[PBEsol] SrSiV2O8 in P-3 (remark: doubtful): electron band mass = 3.43 m₀
[r2SCAN+SOC] NbGe2 in P3212, Mg substituting for Ge, 1 in 18: mean density of states in a window of roughly ±0.4 eV centred on EF = 0.324 states/eV per atom
[MS0] Mg3In2SnO8 in Cm, point defect V_O× (site 5 of 8), 28-atom cell, chemical potentials of the pure elements (remark: doubtful: it includes the strain energy of another functional's geometry): formation energy = 4.6 eV
[LDA] Ti3AlC in Pm-3m, point defect Mg_Al, sublattice concentration 1/8 (remark: doubtful: it includes the strain energy of another functional's geometry): substitutional energy = 1.2 eV
[PBEsol+DMFT] VW3N4 in Imm2: calculated E_gap = 0.0 eV
[r2SCAN] Sc5Ni2Bi in I4/mcm, neutral Ni vacancy, 32-atom cell: avg. 1NN radial relaxation around the defect (+ outward, − inward) = 0.053 Å, largest displacement magnitude among host-lattice atoms = 0.176 Å
[MACE-MPA-0 (machine-learned potential)] C38-type manganese aluminum germanide, point defect Fe_Al, sublattice concentration 1/8: substitutional energy = 0.9 eV
[PBEsol] Ca2Ni2OF11 in P1, dopant pair: middle: M_tot per cell = 2 μB, largest atomic spin magnetic moment = 0.759 μB, pair binding energy (negative = bound) = -2.552 eV